Calculated properties

BEEF-vdW predicts that the (100) monoclinic intermetallic Ta$_6$Nb surface [C2/m] (15.4 Å thick) (remark: doubtful: it includes the strain energy of another functional's geometry) has a surface energy σ of 2.73 J m⁻².

HSE06 hybrid DFT predicts that the (10$\bar{1}$0) surface plane of hexagonal scandium palladium phosphide (ScPdP) [P$\bar{6}$2m] (5.7 Å thick) (remark: doubtful: it includes the strain energy of another functional's geometry) has a surface energy σ of 1.77 J m⁻².

BEEF-vdW predicts that the (101) tetragonal Ba$_2$La$_4$O$_2$Sb$_3$ surface [I4/mmm] (4.8 Å thick) (remark: doubtful: it includes the strain energy of another functional's geometry) has a surface energy σ of 0.63 J m⁻².

rev-vdW-DF2 predicts that the (11$\bar{2}$0) rhombohedral intermetallic Nb$_4$Rh surface [R$\bar{3}$m] (9.1 Å thick) (remark: doubtful: it includes the strain energy of another functional's geometry) has a surface energy σ of 2.42 J m⁻².

r2SCAN meta-GGA gives the (101) tetragonal intermetallic V$_5$W$_4$Ru surface [P4/mmm] (8.9 Å thick) a surface energy σ of 3.60 J m⁻².

GGA-PBEsol gives the (100) tetragonal Cl$_5$Fr$_2$OW surface [I4mm] (3.6 Å thick) a surface energy σ of 0.12 J m⁻².

r2SCAN meta-GGA gives the (010) surface of IrRhAl4 [C2/m] (5.4 Å film) a surface energy σ of 2.36 J m⁻².

HISS gives the (010) monoclinic intermetallic V$_2$CuGa surface [P2$_1$/m] (6.2 Å thick) (remark: doubtful: it includes the strain energy of another functional's geometry) a surface energy σ of 2.11 J m⁻².

SevenNet-0 (machine-learned potential) gives the (11$\bar{2}$0) hexagonal intermetallic CeGa$_2$ surface [P6/mmm] (8.4 Å thick) a surface energy σ of 0.98 J m⁻².

HSE06 hybrid DFT predicts that the (110) tetragonal intermetallic Nb$_2$FePd surface [P4/mmm] (4.0 Å thick) (remark: doubtful: it includes the strain energy of another functional's geometry) has a surface energy σ of 2.26 J m⁻².

SevenNet-0 (machine-learned potential) predicts that the (001) surface plane of orthorhombic barium gold germanide (BaAuGe$_2$) [Cmcm] (6.7 Å thick) has a surface energy σ of 0.52 J m⁻².

DFT-LDA gives the (100) surface of InAlAsSb [Pmn21] (10.8 Å film) (remark: doubtful: it includes the strain energy of another functional's geometry) a surface energy σ of 0.60 J m⁻².